Calculated properties

a learned potential, on a structure that the potential relaxed and DFT didn't run on Tl1 Y2 (space group #140) finished: volume by a learned potential, on a structure that it relaxed and DFT didn't = 29.49 Å³ per atom, formation energy by a learned potential, on a structure that it relaxed and DFT didn't = -0.347 eV per atom, energy above rivals by a learned potential, on a structure that it relaxed and DFT didn't = 100 meV per atom
r2SCAN run on CuReO4Cl (space group Pmmn) finished: largest atomic moment = 0.58 μB, magnetisation = 0.00 T
r²SCAN+rVV10 run on Be1 Bi1 I4 (space group #89) finished: density = 5.28 g/cm³, energy above competing phases = 65 meV/atom, cohesive energy = 2.53 eV/atom
r²SCAN+rVV10 run on Ba4Mo9S22 (space group Cm) finished: volume = 21 Å³/atom
r2SCAN run on FeMoO4 (space group I41/a) finished: magnetic moment = 0.0 μB/atom
r2SCAN run on LaZrSe2 (space group R-3m) finished: volume = 24 Å³/atom
r2SCAN run on B3 Be1 Co2 (space group #191) finished: formation energy = -0.2 eV/atom
r²SCAN+rVV10 run on Cl6 Mg1 Ni1 Tl2 (space group #164) finished: volume = 24 Å³/atom
r2SCAN run on Ti2TaC2 (space group Fddd) finished: density = 8.10 g/cm³, cohesive energy = 7.38 eV/atom, states at Fermi level = 0.294 per eV per atom
r²SCAN+rVV10 run on Cs2 Li2 Ni1 O4 (space group #2) finished: magnetic moment = 0.0 μB/atom
r2SCAN run on Cr5 Mn1 O16 (space group #14) (remark: the magnetic order is undecided) finished: magnetic moment = 0.0 μB/atom
r²SCAN+U run on F4 Mn1 Zn1 (space group #13) finished: magnetic moment = 0.0 μB/atom